Calculated properties

α-cristobalite SiO2(101) slab bearing 4.9 single silanols (≡Si-OH) per square nanometer of surface, band of the O-H stretch of OH bonded to Ge (one mode per cell) at the reacting site before the step Ge-O-H* + HfCl4 → Ge-O-HfCl3* + HCl (earlier: GeCl4 binds at O-H and loses Cl as HCl, then H2O replaces the grafted group's Cl with OH, releasing HCl (three times)), 1.6 nm² cell
functional: r2SCAN+rVV10
mean length of the bonds involved in the stretch: 0.963 angstrom
interatomic force constant along the bond axis, from the Cartesian Hessian: 49.7 eV/Å²